{"formula": "Ru(C2H5)Cp(CO)2 adsorbed on Ru(0001) precovered with 5.0 O per nm²", "case": "slab area 1.59 × 10⁻¹⁴ cm² per cell", "xc": "optB88-vdW//rev-vdW-DF2", "remark": "the same calculation in rev-vdW-DF2 missed its lab check on clean surfaces", "ΔE_ads relative to the clean surface (positive = weaker adsorption) [eV]": 0.49}